orthorhombic ordered Si₀.₅Ge₀.₅C₇ in Imm2 by DFT-PBEsol (remark: doubtful: it includes the strain energy of another functional's geometry) -> ΔE_mix vs. Amm2 SiC₇ and Amm2 GeC₇ 0.809 meV atom⁻¹